Relaxed structures from a DFT study of the aqueous cleavage of the Hf-O bond of Hf(OH)3-OY(OH)2(H2O) (a cluster model of doped or mixed HfO2) by HF; 3 further explicit waters

They can include metastable forms and fragments. Learned potentials proposed many of the starting structures.

An intermediate (1 F, 14 H, 1 Hf, 10 O and 1 Y atoms, singlet), relaxed in B3LYP-D4 in a continuum of water:
27
pbc="F F F"
O -3.211 0.733 -1.487
Y -1.509 0.823 -0.245
O -1.964 -0.514 1.468
O 0.176 1.507 1.413
O -0.356 -0.956 -1.146
Hf 1.514 -1.726 -0.412
O 1.973 0.33 -0.139
O 2.613 -1.815 -2.122
O 2.975 -2.396 0.844
F 0.767 -3.562 -0.854
O -2.352 2.942 0.549
O 0.256 -1.771 1.493
O 0.293 1.916 -1.467
H -4.084 0.932 -1.84
H -0.666 -1.297 1.541
H 0.989 1.073 1.023
H 0.041 1.09 2.278
H 2.904 0.571 -0.029
H 3.166 -1.078 -2.414
H 2.891 -2.531 1.797
H -2.996 3.447 0.028
H -2.718 -1.117 1.405
H -1.758 3.598 0.948
H 0.67 -1.718 2.366
H 1.078 1.393 -1.133
H 0.268 1.778 -2.426
H -0.961 -1.652 -1.441

The products' complex (1 F, 14 H, 1 Hf, 10 O and 1 Y atoms, singlet), relaxed in B3LYP-D4 in a continuum of water:
27
pbc="F F F"
O 1.812 1.195 -0.702
Y 0.684 -0.211 -2.178
O 1.516 0.576 -3.954
O 1.156 -1.756 -0.489
O -0.002 -2.211 -3.287
Hf -0.753 0.388 2.475
O -0.655 -1.32 1.232
O -1.138 2.192 3.38
O 1.135 0.98 1.745
F -2.681 -0.194 2.83
O 0.038 -0.47 4.143
O -1.531 1.423 0.59
O -1.278 0.622 -1.822
H 1.913 0.789 2.287
H -2.006 2.582 3.545
H 0.432 -1.644 0.244
H 1.203 -2.7 -0.702
H -1.45 -1.835 1.037
H 1.888 2.136 -0.922
H 1.551 1.137 0.295
H 0.43 -1.354 4.138
H 2.267 0.456 -4.548
H -1.516 2.391 0.584
H -1.441 1.11 -0.388
H -1.781 1.164 -2.444
H 0.046 -3.081 -2.859
H 0.159 -2.363 -4.232

The reactants' complex (1 F, 14 H, 1 Hf, 10 O and 1 Y atoms, singlet), relaxed in B3LYP-D4 in a continuum of water:
27
pbc="F F F"
O 2.255 -2.446 -2.483
Y 1.622 -0.904 -1.202
O -1.273 -0.305 2.346
O 2.367 1.067 -0.183
O -0.486 -0.957 -0.48
Hf -1.535 0.771 0.363
O -1.286 1.538 -1.549
O 0.229 1.688 1.067
O -2.627 2.325 1.117
F 0.947 -1.263 2.818
O 0.777 0.609 -2.795
O -3.244 -0.358 0.181
O 2.27 -1.874 0.815
H 2.92 -2.778 -3.097
H -1.927 -1.001 2.515
H 1.551 1.406 0.346
H 2.664 1.8 -0.743
H -1.484 2.473 -1.702
H 0.4 1.768 2.015
H -3.593 2.332 1.116
H 0.524 0.259 -3.663
H -0.343 -0.711 2.554
H -0.059 1.03 -2.392
H -4.051 -0.193 0.685
H 1.729 -1.64 1.66
H 2.459 -2.823 0.851
H -0.805 -1.813 -0.157
